We ran r2SCAN+rVV10 on defect chalcopyrite CdAl2Te4 and found that its K/G is 1.82, its longitudinal wave speed c_L is 3.39 km/s, its shear wave velocity is 1.91 km/s, its v_m is 2.12 km/s, its Θ_D is 199 K and its glass limit of κ_lat is 0.40 W/mK.
We ran r2SCAN on Hf3TiIn2C2 in P3m1 and found that its K_0 is 137 GPa.
We ran r2SCAN on SrZnGa2Sn in Imm2 and found that its real part of the dielectric function at 633 nm is -0.01 and its imaginary part of the dielectric constant at a wavelength of 633 nm is 23.
We ran r2SCAN+U on triclinic CuCoAs2O7 in No. 1 and found that its cell volume per atom is 12.0 A^3/atom.
We ran r2SCAN shifted to the HSE06 gap on Rb3KRh2O6 in C2/m and found that its long-wavelength index of refraction is 1.83, its electronic dielectric constant is 3.36, its index of refraction at 589 nm is 2.44, its birefringence Δn at long wavelengths is 0.385, its birefringence (λ = 589 nm) is 1.575 and its absorption threshold for vertical transitions at α = 1 μm⁻¹ is 2.14 eV.
We ran r2SCAN on cubic VFe4Zn intermetallic in No. 216 and found that its formation energy from the elements is 0.02 eV atom⁻¹.
When hexagonal Gd5Sn3O (gadolinium tin oxide) in No. 193 is calculated with r2SCAN, the mean Bader effective charge Q_B of Gd is 1.41 e, the mean Bader effective charge Q_B of Sn is -1.87 e and the mean Bader effective charge Q_B of O is -1.46 e.
When orthorhombic NiPd2As2 (nickel palladium arsenide) in No. 72 is calculated with r2SCAN, the EFG tensor eigenvalue V_zz for Ni is -3.69 ×10²¹ V/m², the nickel electric field gradient (EFG) asymmetry parameter is 0.52, the magnitude of the Ni quadrupole coupling constant is 14.5 MHz, the highest NQR transition frequency for Ni is 7.55 MHz, the EFG tensor eigenvalue V_zz for As is -3.96 ×10²¹ V/m² and the arsenic electric field gradient (EFG) asymmetry parameter is 0.40.